Simulation summary

CaPtAl3 (space group I4mm) by r2SCAN meta-GGA => density 5.35 g cm⁻³, energy relative to competing phases 85 meV/atom, cohesive energy per atom 4.45 eV/atom, total density of states (TDOS) at EF 0.39 per eV per atom
CoSn (space group P6/mmm) by r2SCAN+rVV10 (remark: the magnetic order is undecided) => total magnetic moment per atom 0.00 μ_B/atom
ordered Ba₃Ge₀.₁₂₅Si₀.₈₇₅O₅ (space group I4̄m2) by r2SCAN0 => total magnetic moment per atom 0.00 μ_B/atom
YPdZn (space group P6̄2m) by r2SCAN meta-GGA => total magnetic moment per atom 0.00 μ_B/atom
TlSr₇Mg₁₆O₂₄ (space group Fmmm) by r2SCAN meta-GGA => incompressibility 121 GPa
ordered Sb₂Se₁.₅S₁.₅ (space group Pmc2₁), interstitial C (Cᵢ) by the study of a defect (r2SCAN+rVV10, against HSE06's band edges) => defect formation energy E_f (EF at midgap, most favorable chemical potentials) 2.58 eV, formation energy of the interstitial with the Fermi level at midgap, referenced to the pure element 2.58 eV
Sc2ZrOs2Cd (space group P4/mmm) by r2SCAN meta-GGA => incompressibility 121 GPa
Y₁₂Ni₆Bi (space group Im3̄) by r2SCAN meta-GGA (remark: the magnetic order is undecided) => max. atomic moment 0.06 μ_B, magnetization 0.03 T, spin polarization ratio at the Fermi energy (absolute value) 20 %